DFT results

| compound | space group | case | method | remark | result | measured |
|---|---|---|---|---|---|---|
| La2Y3Pt4 | P21/c | - | r²SCAN | - | crystal density 9.95 g/cm^3; formation energy with respect to competing phases -8 meV per atom; atomization energy per atom 5.98 eV/atom; DOS at E$_{F}$ 0.77 per eV per atom | - |
| K1 O5 Ta1 Ti1 | Pnma | - | GGA-PBEsol | - | magnetization M 0.00 μB per atom | - |
| Ba7CaTa32O88 | P312 | - | r²SCAN | - | formation energy per atom -3.19 eV/atom | - |
| Cu1 Nd1 S3 Sr1 | Pnma | - | r²SCAN+rVV10 | - | incompressibility 58 GPa | - |
| paratellurite (TeO$_{2}$) | - | - | HSEsol | - | formation energy per atom -1.01 eV/atom | formation enthalpy -77.1 kcal/mol, or -1.11 eV/atom (298 K) |
| Ba3 Mo2 O8 | C2 | - | r²SCAN+U | - | shear elastic modulus 25 GPa; Young's modulus of elasticity 65 GPa | - |
| B53 Y27 Zn1 | P$\bar{6}$m2 | - | r²SCAN | - | crystal density 5.07 g/cm^3; formation energy with respect to competing phases 21 meV per atom; atomization energy per atom 6.05 eV/atom; DOS at E$_{F}$ 0.31 per eV per atom | - |
| N4 Ta1 Ti4 | I4/m | (001) facet | r²SCAN | on (001), O next to Ta, H to N and Ta | ΔE‡_diss(H$_{2}$O*, r²SCAN) 0.57 eV; r2SCAN TS energy for H$_{2}$O dissociation relative to the gas-phase molecule and clean surface -0.049 eV | - |